Computed values

Crystal & Case & Theory & Remark & Result \\
\hline
amorphous HfO2 surface with an OH density of 6.7 nm⁻² & reaction Hf(NEtMe)4 → HfC12H32N4(H)* (in which the surface's O-H bond parts, with what it took from the surface in brackets; Hf(NEtMe)4 = tetrakis(ethylmethylamido)hafnium) at a full inhibitor layer of (dimethylamino)trimethylsilane (bound by SiMe3(NMe2) + H* → SiC3H9* + C2H7N; 2.5 per nm²), less one molecule per cell,, 1.19 nm² cell, gas at 10 Pa & transition-state theory on HSE06-D3(BJ)//r²SCAN+rVV10 & not checked against measurements; a product has no bond to the surface, and might desorb; crowded by its periodic images; one patch of a glass that a learned potential made; the product can fall back, so it assumes a further step that takes 1 s; with estimated vibrations & log10 of the net rate per site in s⁻¹, ignoring competing reactions (150 °C) -6.3; log10 of the net rate per site in s⁻¹, ignoring competing reactions (250 °C) -8.6; log10 of the net rate per site in s⁻¹, ignoring competing reactions (350 °C) -10.1 \\
clean (111) surface of copper & reaction C8H20NSi* + H2 → SiMe2(nBu)(NMe2) + H* at a full inhibitor layer of butyl(dimethylamino)dimethylsilane (bound by SiMe2(nBu)(NMe2) → SiC8H20N* + ½ H2; 1.3 per nm²), 1.48 nm² cell, gas at 10 Pa & transition-state theory on r²SCAN+rVV10 & this method missed its lab check on layers' densities and losses & log10 of the net rate per site in s⁻¹, ignoring competing reactions (150 °C) -3.8; log10 of the net rate per site in s⁻¹, ignoring competing reactions (250 °C) -2.6; log10 of the net rate per site in s⁻¹, ignoring competing reactions (350 °C) -1.7; log10 of the net rate per site in s⁻¹, ignoring competing reactions (450 °C) -1.1 \\
amorphous SiO2 surface with an OH density of 4.1 nm⁻² & reaction O-H* + Ru(tmm)(CO)3 → O-Ru(CO)3(tmm·H)* (Ru(tmm)(CO)3 = tricarbonyl(trimethylenemethane)ruthenium) at a full inhibitor layer of (dimethylamino)dimethyl(octyl)silane (bound by SiMe2(nOct)(NMe2) + H* → SiC10H23* + C2H7N; 2.8 per nm²), less one molecule per cell,, 1.45 nm² cell, gas at 10 Pa & transition-state theory on rev-vdW-DF2//r²SCAN+rVV10 & not checked against measurements; one patch of a glass that a learned potential made; the product can fall back, so it assumes a further step that takes 1 s; the reference layer relaxed to a lower form; the slab has a lower form; with estimated vibrations & log10 of the net rate per site in s⁻¹, ignoring competing reactions (150 °C) -14.5; log10 of the net rate per site in s⁻¹, ignoring competing reactions (250 °C) -12.8; log10 of the net rate per site in s⁻¹, ignoring competing reactions (350 °C) -13.0 \\
clean (0001) surface of ruthenium & reaction C7H5O* + H2 → benzaldehyde + H* at a full inhibitor layer of benzaldehyde (bound by benzaldehyde → C7H5O* + ½ H2; 2.5 per nm²), 1.57 nm² cell, gas at 10 Pa & transition-state theory on optB88-vdW//r²SCAN+rVV10 & r2SCAN+rVV10 missed its lab check on layers' densities and losses; includes a rearrangement of the surface; the loss may only thin the layer & log10 of the net rate per site in s⁻¹, ignoring competing reactions (150 °C) -14.9; log10 of the net rate per site in s⁻¹, ignoring competing reactions (250 °C) -10.3; log10 of the net rate per site in s⁻¹, ignoring competing reactions (350 °C) -7.2; log10 of the net rate per site in s⁻¹, ignoring competing reactions (450 °C) -5.0 \\